Crystal, Space group, Case, Functional, Remark, Result
S3TeZn4, P-4m2, "neutral Te monovacancy (V_Te), 32-atom cell", DFT (PBEsol), -, mean outward shift of the defect site's first shell of neighbours -0.207 Å; largest shift of a host atom 0.712 Å
Cu3GeMg2, P6_3/mmc, -, DFT (r2SCAN), -, density of states within about 0.4 eV of the Fermi level 0.202 states/eV per atom
CaCoGa4, P2_1/m, "neutral interstitial Ca (Ca_i), 24-atom cell", DFT (r2SCAN), -, density of states within about 0.4 eV of the Fermi level 0.394 states/eV per atom
Rh6ScZr, P4/mmm, -, DFT (PBEsol), -, density of states within about 0.4 eV of the Fermi level 0.929 states/eV per atom
Ag2La2O5, C2/m, "Zn incorporated on the Ag sublattice (Zn_Ag), 1 in 8", DFT (r2SCAN), -, substitution energy -2.32 eV
Cu2LaZn4, I4/mmm, "Y incorporated on the La sublattice (Y_La), 1 in 4", DFT (PBEsol), -, density of states within about 0.4 eV of the Fermi level 0.310 states/eV per atom
CaSnO3, Cmcm, "(110) surface, 6.0 Å film", hybrid DFT (HSE06), -, electron affinity 2.85 eV
(110)-oriented Al4Ni3Rh surface, P4/mmm, 10.2 Å film, r2SCAN+rVV10, -, work function 4.91 eV
YbCuAs2, P4/nmm, "(100) surface, 5.8 Å film", hybrid DFT (HSE06), doubtful: it includes the strain energy of another functional's geometry, surface energy 1.12 J/m2
(010)-oriented BiF5Sr surface, C2/c, 8.0 Å film, DFT (PBEsol), -, ionization potential 6.12 eV
(101)-oriented Ga3Nb4Ta surface, I4/mcm, 4.5 Å film, DFT (PBEsol), -, work function 4.05 eV
Ga2HgSe2Te2, P1, -, hybrid DFT (HSE06), -, formation energy -0.50 eV/atom